Simulation summary

Task: estimate the DFT-HSE06 result for PbBaTeO6 (P312).
Answer: κL along the highest-κL direction (BTE, HSE06, 300 K) 5.11 W m⁻¹ K⁻¹

Task: estimate the DFT-HSE06 result for kesterite SnZnAg2Te4 (temperature: 300).
Answer: κL along the highest-κL direction (BTE, HSE06, 300 K) 1.88 W m⁻¹ K⁻¹, average isotopically pure lattice thermal conductivity at 300 K (BTE, HSE06) 1.87 W m⁻¹ K⁻¹, relative contribution of four-phonon processes to the scattering of heat-carrying modes at 300 K, from the Boltzmann transport equation with HSE06 24.0 %, κ-weighted median phonon MFP (HSE06, BTE, 300 K) 114.9 nm, κL along a at 300 K (HSE06, BTE) 1.88 W m⁻¹ K⁻¹ and κph,b (300 K, HSE06 BTE) 1.88 W m⁻¹ K⁻¹